Simulation summary

| formula | symmetry | system | functional | result |
|---|---|---|---|---|
| ReOs$_{3}$Si$_{4}$ | No. 146 | - | r²SCAN | mean atomic volume 13.4 Å³/atom |
| LiGdCuTe4 | Pmm2 | (001) surface | r²SCAN | surface energy γ 0.05 J/m² |